Calculated properties

MnI2 (manganese(II) iodide), atomically thin sheet | PBE+D2 (remark: not the ground state) | electron affinity χ: 4.24 eV
ordered Hg0.5Zn0.5Te in P3m1, No. 156, -0.75% (0001) biaxial strain | PBE | E_strained − E_unstrained: 0.903 meV per atom | average in-plane normal stress (+ tensile, − compressive): -0.562 GPa
anhydrite (calcium sulfate) in Cmcm, No. 63, -1.6% (001) biaxial strain | PBEsol | lowest zone-center optical phonon frequency (negative if imaginary): 62.12 cm⁻¹ | relative permittivity ε_r (electronic contribution, averaged over directions): 2.774 | polarization-averaged long-wavelength refractive index: 1.666; vs experiment: unstrained CaSO4 (Cmcm): refractive index = 1.57 (anhydrous); unstrained CaSO4 (anhydrite, Cmcm): electronic permittivity = 2.5 (polycrystal, at optical frequencies)
VFeCoGe in F-43m, No. 216, -0.75% [111] uniaxial strain | LDA | DOS within ~0.2 eV of E_F: 0.533 states/eV per atom | average Fermi velocity: 1.924 10⁵ m/s | spin polarisation near the Fermi level: 75.73 % | largest local magnetic moment (spin contribution): 1.026 μ_B
Al3P2As in P3m1, No. 156, +0.75% (10-10) biaxial strain | PET-MAD-S 1.6 (machine-learned potential) | E_strained − E_unstrained: 1.265 meV per atom | average in-plane normal stress (+ tensile, − compressive): 1.201 GPa
CuBe2As2 in P-3m1 | LDA | elastic tensor component C33: 186.6 GPa | elastic tensor component C44: 35.03 GPa | Poisson's ratio (Hill): 0.332 | longitudinal acoustic velocity (polycrystalline average): 5.240 km/s | speed of sound (shear waves, polycrystal): 2.630 km/s | elastic-constant Debye temperature T_D: 366.6 K
ordered In1.5Ga0.5NAs in P3m1, No. 156 | MACE-MPA-0 (machine-learned potential) | V/N: 20.8 Å³ per atom
NiPS3 (nickel phosphorus trisulfide) in C2/m, No. 12, +1% (001) biaxial strain | LDA+U | net magnetic moment μ: 0.00 μB per atom
Pd3Bi2Se2 in R-3m | SevenNet-l3i5 (machine-learned potential) | V/N: 21.7 Å³ per atom
HfTi2Nb2N5 in R3m, No. 160 | LDA | DOS within ~0.2 eV of E_F: 0.381 states/eV per atom
La3Ga2Al2Cl in Cm, No. 8 | MACE-MPA-0 (machine-learned potential) (remark: without LO-TO splitting) | top zone-centre optical mode: 288 cm⁻¹
CuZr in Cmcm, No. 63, -3% (100) biaxial strain | r2SCAN | DOS within ~0.2 eV of E_F: 1.041 states/eV per atom | average Fermi velocity: 2.572 10⁵ m/s | E_strained − E_unstrained: 16.59 meV per atom | average in-plane normal stress (+ tensile, − compressive): -4.546 GPa
4H-zinc sulfide in P63mc, No. 186 | PBEsol | hole effective mass (harmonic mean over directions): 0.391 m0; vs experiment: ZnS (wurtzite, P63mc): hole mass = 0.6 m_e
NiS (nickel(II) sulfide) in R-3m, No. 166 | MACE-MPA-0 (machine-learned potential) | isotropic shear modulus μ (Hill approximation): 53.54 GPa | Hill Young's modulus E_H: 142.0 GPa | Poisson's ratio (Hill): 0.327 | longitudinal acoustic velocity (polycrystalline average): 6.060 km/s | speed of sound (shear waves, polycrystal): 3.075 km/s | elastic-constant Debye temperature T_D: 433.0 K; vs experiment: NiS (phase not stated): Debye temperature = 287 K (calorimetric, from heat capacity near 40 K, apparently counted per formula unit rather than per atom)
ordered Zn0.5Hg0.5S in P-4m2, No. 115, +1.5% [100] uniaxial strain | PBEsol | lowest zone-center optical phonon frequency (negative if imaginary): 43.05 cm⁻¹
Na4SnO4 in P-1 | HSE06@PBE | calculated bandgap energy: 3.76 eV